Calculated properties

formula	symmetry	system	theory	remark	result
NaI	-	(110) thin film, approximately 11 Å thick	PBE+D3(BJ)	-	ionization energy 5.54 eV
Pb3SSe2	Immm	-	r²SCAN	-	calculated widest gap near the Fermi level 0.733 eV; calculated gap between filled and empty levels 0.733 eV
BiSbSeTe2	-	neutral Bi antisite on the Se site in a sheet, 20-site supercell, all Δμ = 0 relative to the elemental phases	LDA	doubtful: it includes the strain energy of another functional's geometry	formation energy 1.77 eV
AlScN2	P-4m2	-	PBE	-	volume 12.6 Å³ per atom